Computed values

Compound & Symmetry & System & Functional & Result \\
\hline
GeSe2 & P63mc, no. 186 & ε_biax = -4.5% in the (0001) plane & vdW-DF-cx & N(E) within ~0.2 eV of EF 0.319 states/eV per atom; strain energy Es 35.72 meV per atom; mean in-plane stress σ∥ (positive = tensile) -6.168 GPa \\
Cd2HgZnSe4 & Cm, no. 8 & - & PET-OMat-S (machine-learned potential) & min. optical phonon freq. at Γ (imag. as negative) 26.28 cm^-1 \\
Sn2Zn2SSe3 & R3m, no. 160 & - & r²SCAN & volumetric mass density 4.610 g/cm3; mean distance to the closest neighbouring atom 2.541 angstrom; a-axis lattice constant 3.935 angstrom; c-axis length 51.33 angstrom; average distance from the Sn site to its 4 nearest neighbors 2.994 angstrom \\
Y2PdGe & Amm2, no. 38 & - & OFR2 & E_form -0.94 eV per atom \\
Ti6CuSn2 & P-62m & - & HSE & volume per atom 17.5 Å³/atom \\
NaLiAl2O4 & R-3m, no. 166 & superlattice period 1 + 1 & PET-MAD-S 1.6 (machine-learned potential) & c44 77.77 GPa; polycrystalline Poisson's ratio ν (Hill average) 0.190; longitudinal sound velocity vl (polycrystalline) 9.126 km s⁻¹; polycrystalline shear wave velocity 5.648 km s⁻¹; elastic Debye temperature θD 903.6 K \\
Ag5Al & P4/mmm, no. 123 & - & LDA & N(E) within ~0.2 eV of EF 0.281 states/eV per atom \\
GaAlNP & P3m1, no. 156 & - & GGA-PBEsol & incompressibility 115 GPa \\